Formula & Space group & Case & Theory & Remark & Result \\
\hline
trigonal SiO2 & P3121 & low-quartz structure, stretched by the same strain along both in-plane axes of (0001), thickness free to change & r2SCAN & past the first instability in r2SCAN & energy relative to the unstrained crystal at 34% in-plane biaxial strain 1036.4 meV/atom; energy relative to the unstrained crystal at 36% in-plane biaxial strain 1170.6 meV/atom; energy relative to the unstrained crystal at 38% in-plane biaxial strain 1311.8 meV/atom; energy relative to the unstrained crystal at 39% in-plane biaxial strain 1384.4 meV/atom \\
amorphous In-Ga-Zn oxide (In:Ga:Zn = 1:1:2) & - & O atom (bonded to 1 In, 1 Ga and 2 Zn; 3.54 Å from the defect) at interstitial H (charge -1; as H on metal; nearest metals Zn at 1.7 Å, In at 1.9 Å, Zn at 3.2 Å, Ga at 3.3 Å and Ga at 3.3 Å) & r2SCAN & not checked against measurements; a learned potential made the glass; usually not the lowest form at this charge; without the cell's charged background, about 0.2 eV higher per unit of positive charge; with the core hole its sign may differ & ΔEB(O 1s, initial state) with respect to the pristine-film O average 0.14 eV; O 1s binding energy shift without final-state effects, relative to the same atom in the absence of the defect -0.09 eV \\